Calculated properties

Formula  System  Method  Result
aluminum nitride  Y–vacancy defect pair (Y(Al)–V(N)), charge -2, spin 1/2, about Cs symmetry, nucleus: N with 4 Al at 1.88 to 1.90 Å, 6.43 Å from the atom with the most spin, mean of 2 alike  PBEsol on HSE06 geometries  isotropic part of the nitrogen-14 hyperfine tensor 2.31 MHz; ¹⁴N dipolar HFCC A_dip (A∥ = A_iso + 2A_dip) 0.18 MHz; ¹⁴N nuclear quadrupole coupling constant -0.14 MHz; integrated spin magnetization in the atom's Voronoi volume 0.004 electrons
h-boron nitride  B–Mg defect pair (B(N)–Mg(B)), at the measured lattice, charge 0, spin 1/2, about C1 symmetry, nucleus: N with 3 B at 1.45 to 1.47 Å, 2.52 Å from the atom with the most spin  DD-PBE0 on HSE06 geometries  isotropic part of the nitrogen-14 hyperfine tensor -0.02 MHz; ¹⁴N dipolar HFCC A_dip (A∥ = A_iso + 2A_dip) 1.11 MHz; integrated spin magnetization in the atom's Voronoi volume 0.019 electrons